DFT results

[r2SCAN+rVV10] tetragonal lanthanum niobate, Ge at the Nb position, site fraction 1/8: substitution energy E_sub = 6.4 eV
[MACE-MPA-0 (machine-learned potential)] In2Ga5As2Sb5 (space group Imm2), Te substituting for As, 1 in 4: substitution energy E_sub = 0.0 eV